Calculated properties

When Cs2ZnPdCl6 [I4/mmm] is calculated with r2SCAN+rVV10, the nearest neighbours (Zn–Cl) is 2.18 Å, the nearest neighbours (Pd–Cl) is 2.33 Å and the nearest neighbours (Cs–Cl) is 3.59 Å.
We ran r2SCAN+rVV10 on tetragonal CsCaBi [#129] and found that its nearest neighbours (Ca–Bi) is 3.22 Å and its nearest neighbours (Cs–Bi) is 3.94 Å.